Calculated properties

adsorbate-free Ru (0001) facet, Cl atom (bonded to 3 Ru of the surface; one of 3 alike) of reacted GeCl4 (split into ClGe (on Ru) and 3 × Cl (on Ru)), coverage 0.99 per nm² by r²SCAN ΔSCF on r²SCAN+rVV10 geometries (remark: its lab check passed, but had no case like this; other products may be lower) -> binding energy E$_b$ of the chlorine 2p3/2 level with respect to the Fermi energy after calibration to one experimental line 198.78 eV
breakup of the free negative ion WF$_2$Cl$_4$⁻ into WFCl$_4$ and F⁻ fragments by ωB97M-V//ωB97X-D3(BJ) (remark: not checked against measurements; far from the other functionals) -> energy change on dissociation at 0 K 4.86 eV
dissociation of adsorbed SiHI into adsorbed SiH and I on Mo(321) by optB88-vdW//rev-vdW-DF2 (remark: the same calculation in rev-vdW-DF2 missed its lab check; the saddle is mainly another motion than the bond's breaking) -> forward activation barrier from the adsorbed reactant 0.11 eV
two-atom system of uncharged C and P in free space, lowest electronic state found, spin-unrestricted by scalar-relativistic r²SCAN -> mean-square total spin ⟨S²⟩ at a distance of 0.7 Å 0.76, mean-square total spin ⟨S²⟩ at a distance of 0.8 Å 0.76, mean-square total spin ⟨S²⟩ at a distance of 0.9 Å 0.76, mean-square total spin ⟨S²⟩ at a distance of 1 Å 0.76, mean-square total spin ⟨S²⟩ at a distance of 1.1 Å 0.76, mean-square total spin ⟨S²⟩ at a distance of 1.2 Å 0.76
aluminium (Al) (Fm-3m), substitutional Ag (Al site) at the 1/2⟨110⟩ dislocation of 60° character, Burgers vector 1/2⟨110⟩, line along ⟨110⟩, glide plane (111), one defect per 8.5 Å of line by PBEsol -> shortest interatomic distance to Ag at the core 2.73 Å, q_Löwdin(Ag) at the dislocation core 0.80 e, lowest-energy site to core center distance 5.7 Å, excess Voronoi volume of its most stable site in the clean dislocation core 5.2 %
(La, Gd)-codoped ZrO$_2$ in the antipolar Pbca structure (3.12% and 3.12% cation substitution, respectively, with compensating vacancies at 1.56% of O sites), stress-free, one quasi-random Zr30LaGdO63 cell by r2SCAN (remark: not checked against measurements) -> minimum pseudocubic lattice parameter 5.066 Å, intermediate edge length of the pseudocubic cell 5.135 Å, max(a$_{pc}$, b$_{pc}$, c$_{pc}$) 5.292 Å
wurtzite Al$_{0.67}$Sc$_{0.33}$N(0001) film sandwiched between two Al(111) electrodes under short-circuit boundary conditions, 8 cation planes thick, ordered alloy with zigzag chains of the rarer cation, fcc Al strained to fit the film, abrupt single-domain model, with 1/3 F added for each outermost cation at its top interface, polarized away from the top interface by LDA on r²SCAN+rVV10 geometries (remark: not checked against measurements; an electrode reconstructed) -> normal component of the electric field within the film (negative if directed against the polarisation) -3.6 MV/cm
the gas-phase reaction PtBr3 → PtBr2 + Br by a collision-limit estimate on PBE0-D3(BJ) (remark: not checked against measurements; spin-orbit coupling is treated only roughly) -> maximum possible log10 k∞ at 200 °C, k∞ in s⁻¹ -2.5, maximum possible log10 k∞ at 300 °C, k∞ in s⁻¹ 0.5, maximum possible log10 k∞ at 400 °C, k∞ in s⁻¹ 2.6
Si–H bond cleavage in SiH$_3$-H by OH⁻ in aqueous solution, 3 further explicit waters, etchant at 1 mol/L, an alternative to the lowest path found, associative path by r²SCAN-D4/SMD//B3LYP-D4 (remark: this method missed its lab check) -> Gibbs energy of activation at 25 °C taken as the largest increase from the reactants or any preceding minimum 65.1 kJ/mol
amorphous mixed oxide of indium, gallium and zinc in the atomic proportions 1:1:2, O atom (bonded to 1 In, 1 Ga and 1 Zn; to 2 In and 1 Ga without the defect; 2.94 Å from the defect) at an O vacancy holding one H (charge -1; as H on metal; the missing O was bonded to 3 In and 1 Zn; nearest metals Zn at 1.9 Å, In at 2.2 Å, In at 2.6 Å, In at 3.1 Å and Zn at 3.7 Å) by LAK on r²SCAN geometries (remark: such values missed their lab check; a learned potential made the glass; metals trap two of the electrons, and in HSE06 such forms are almost never as stable as charge +1; includes a lasting rearrangement of the glass) -> electric quadrupole coupling constant C_Q of the O-17 nucleus 4.33 MHz
gas-phase protolysis MoCp(CO)2(NO) + N2H4 → Mo(NH2NH)(CO)2(NO) + CpH by transition-state theory with Eckart tunneling on ωB97M-V//ωB97X-D3(BJ) (remark: this method missed its lab check on rates) -> log10 of the per-collision reaction probability at 100 °C in the high-pressure limit -24.1, log10 of the per-collision reaction probability at 200 °C in the high-pressure limit -20.3, log10 of the per-collision reaction probability at 300 °C in the high-pressure limit -17.8, log10 of the per-collision reaction probability at 400 °C in the high-pressure limit -16.0
elementary step Al(CH$_3$)Cl* + * → AlCl* + CH$_3$* on Al-terminated Al$_3$Ta(110) by rev-vdW-DF2 (remark: this method puts whole depositions too far uphill) -> reaction energy with each species adsorbed separately 0.69 eV
transition state (WCl$_5$ + Si(OH)(CH$_3$)(OSiH$_3$)$_2$ → W(OSi(CH$_3$)(OSiH$_3$)$_2$)Cl$_4$ + HCl, gas phase), doublet path; second reactant: a molecular model of a silanol beside a methyl; surface modeled: a low-k organosilicate by ωB97X-D3(BJ) -> imaginary frequency ν‡ (absolute value) 979 1/cm, Hirshfeld group charge Q of the atoms originating from the first reactant 0.01 e, net spin population (α − β) on the first reactant moiety 0.99
slab model of the orthorhombic Pca21 ZrO$_2$ (111) surface (free-standing, 4 cation layers), polar axis c, with 4 H2O taken up on each face and 1 × (H⁺ taken off on the positive face and H⁺ added on the negative face) per 46 Å² cell by r²SCAN+rVV10 (remark: not checked against measurements) -> effective coordination number CN_eff for cation plane 1, starting from the surface with positive polarization charge 6.9, effective coordination number CN_eff for cation plane 2, starting from the surface with positive polarization charge 6.8, effective coordination number CN_eff for cation plane 3, starting from the surface with positive polarization charge 6.7, effective coordination number CN_eff for cation plane 4, starting from the surface with positive polarization charge 6.7
Nb (Im-3m), vacancy of Nb by PBEsol (remark: this method missed its lab check) -> elastic dipole P, with P$_{ij}$ = P δ$_{ij}$ (positive for expansion of the host) -9.0 eV
reaction Rh(CH2CHCHCH2)(Cp)* → Rh(CH2CHCHCH2)* + (Cp)* on Rh(111) by r²SCAN+rVV10//rev-vdW-DF2 (remark: the same calculation in rev-vdW-DF2 missed its lab check; the saddle has no imaginary mode on a rigid slab; the slab's lower magnetic state isn't used) -> forward activation barrier from the adsorbed reactant 0.00 eV, apparent activation energy relative to the gas-phase reactant -3.29 eV
antipolar orthorhombic (Pbca) Hf$_{0.5}$Zr$_{0.5}$O$_2$ doped with 6.25 cat.% Sc, charge-compensated by oxygen vacancies on 1.56% of the O sites, clamped to the polar phase's (001) plane at +2% biaxial strain, in its own lowest orientation, one quasi-random Hf15Zr15Sc2O63 cell by PBEsol (remark: not checked against measurements) -> total energy relative to the ferroelectric orthorhombic (Pca2_1) film -20.9 meV per formula unit
GeCl$_2$(NC$_4$H$_8$)⁻ + Cl dissociation channel of electron attachment to an isolated GeCl$_3$(NC$_4$H$_8$) molecule, ligand: pyrrolidino by ωB97M-V//ωB97X-D3(BJ) (remark: not checked against measurements) -> thermochemical reaction threshold ΔE(0 K) 0.71 eV
aqueous-phase Ge–O bond scission by HF + H$_3$O⁺ in the SiGe model cluster GeH$_2$(SiH$_3$)-OH, 3 further explicit waters, etchant at 1 mol/L, its parts already together, associative path by r²SCAN-D4/SMD//B3LYP-D4 (remark: this method missed its lab check; the change with temperature is unreliable; rough, as its top isn't a saddle) -> per-bond log10 TST rate (rate in s⁻¹) for 1 M preassociated etchant at T = 80 °C 6.4
gallium monoarsenide (GaAs) (F-43m), H_i at the 30° As-core Shockley partial, Burgers vector 1/6⟨112⟩, line along ⟨110⟩, glide plane (111), core structure: glide set, with its core atoms paired along the line, one defect per 16.0 Å of line by r2SCAN (remark: not checked against measurements) -> (+1/-1) transition level above the bulk valence band maximum for the defect in bulk material 0.70 eV
the reaction Al(CH3CH(CH2)CH3)2* + TiBr4* → Al(CH3CH(CH2)CH3)2Br* + TiBr3* on Al-terminated Al3Ti(110) by r²SCAN+rVV10//rev-vdW-DF2 (remark: this method puts whole depositions too far uphill; may include the slab's own magnetism; the program warned about an electronic state) -> reaction energy with each species adsorbed separately 0.14 eV
oxidative attack by aqueous H$_2$O$_2$ on the Ge–H bond of the Ge model cluster GeH(GeH$_3$)$_2$-H, 4 further explicit waters, etchant at 1 mol/L, one-step oxidation by ωB97M-V/C-PCM//B3LYP-D4 (remark: this method missed its lab check; probably too high, as this functional overestimates saddles with a long O-O bond) -> G$_{TS}$ − ΣG(isolated reactants) (25 °C, Ge-O and H-O formed, Ge-H and O-O cleaved, 3 H transferred) 165.5 kJ/mol
gas-phase reaction Si(vinyl)F3 → SiF3 + vinyl by a collision-limit estimate on CCSD(T)//PBE0-D3(BJ) (remark: not checked against measurements) -> maximum possible log10 k∞ at 200 °C, k∞ in s⁻¹ -30.7, maximum possible log10 k∞ at 300 °C, k∞ in s⁻¹ -22.1, maximum possible log10 k∞ at 400 °C, k∞ in s⁻¹ -16.0
sublimation Ga2(C2H4S2)2(Me)2(s) → Ga2(C2H4S2)2(Me)2(g) (C2H4S2 has SMILES [S-]CC[S-]), molecular crystal, space group P-1, 1 formula unit per primitive cell by r²SCAN+rVV10//rev-vdW-DF2 (remark: the same calculation in rev-vdW-DF2 missed its lab check on differences between like compounds; a free molecule has an imaginary mode) -> ΔE$_{sub}$ (static, no vibrations) 140.3 kJ/mol, Δ$_{sub}$H at 298 K 133.5 kJ/mol
the gas-phase addition WOCl4 + HI → W(OH)Cl4I by ωB97M-V//ωB97X-D3(BJ) (remark: not checked against measurements) -> Δ$_r$H(298 K) 52.8 kJ/mol, ΔG of reaction at 100 °C and 1 bar 103.5 kJ/mol, ΔG of reaction at 200 °C and 1 bar 117.5 kJ/mol, ΔG of reaction at 300 °C and 1 bar 131.4 kJ/mol, ΔG of reaction at 400 °C and 1 bar 145.2 kJ/mol
β-Si$_3$N$_4$(0001) surface with 6.0 NH$_2$ and 6.0 NH groups per nm², etch step (*N)SiF3 + HCl(g) → *NH + SiClF3(g) (HCl breaking the last Si-N back bond; once the site has reacted with 2 HF; the site also has a dative bond to *NH2), 1.50 nm² cell by r²SCAN+rVV10 -> length of the N–H bond formed in the reaction, in the product geometry 1.01 Å
cobalt monoaluminide (CoAl) (Pm-3m), V_Al–B complex, B next to 8 Co and 6 Al by r2SCAN (remark: run without spin, though r2SCAN would give the crystal moments) -> B vibrational energy ħω (lowest of three modes, frozen host lattice) 24 meV, second-lowest of the three local vibrational mode energies of B (host atoms fixed) 24 meV, vibrational quantum hν of B in a rigid host (stiffest of three modes) 24 meV
bare (0001) face of cobalt, reaction CoCp2 → Co(C5H5)* + C5H5* (CoCp2 = bis(cyclopentadienyl)cobalt) at a full inhibitor layer of aniline (bound by aniline → C6H6N* + ½ H2; 2.0 per nm²), less one molecule per cell,, 1.47 nm² cell by optB88-vdW//r²SCAN+rVV10 (remark: not checked against measurements; from a constrained structure, not a true saddle) -> saddle-point energy relative to the isolated reactants -0.41 eV, E$_{TS}$ − E$_{IS}$, with the adsorbed state as initial state (IS) 0.77 eV, increase in TS energy caused by the inhibitor, relative to the uninhibited surface, each at its best site 0.42 eV
HfO$_2$/GaN(0001), mean line of the regular N atoms inside the GaN in a stack by PBEsol on HSE06 geometries (remark: one small model of the interface) -> σ of the initial-state N 1s core-level shifts over atoms 0.05 eV
low-density amorphous InGaZnO$_4$ (5.53 g/cm³), O atom (bonded to 1 In, 1 Ga and 1 Zn; 2.96 Å from the defect) at an O vacancy (charge 0; the missing O was bonded to 2 In, 1 Ga and 1 Zn; nearest metals Ga at 1.4 Å, Zn at 1.6 Å, In at 2.5 Å, In at 2.9 Å and Ga at 3.1 Å) by LAK on r²SCAN geometries (remark: such values missed their lab check; a learned potential made the glass) -> electric quadrupole coupling constant C_Q of the O-17 nucleus 5.20 MHz
AlMe2(OiPr) adsorbed on amorphous SiO2 with 4.1 Si-CH3 per nm², coverage 0.69 per nm², intact by ωB97M-V//r²SCAN+rVV10 (remark: not checked against measurements; one small patch, and a learned potential made the glass; counts from the monomer, though the vapour can be largely dimers) -> binding energy to the surface (negative if bound) -1.48 eV
aqueous [WF6(OH)]⁻, capped octahedral, singlet by ωB97M-V/SMD//B3LYP-D4 with no outer waters -> WBI_min(W–F) 0.62, highest tungsten–fluorine Wiberg bond order 0.68, Wiberg index W_W–OH 1.00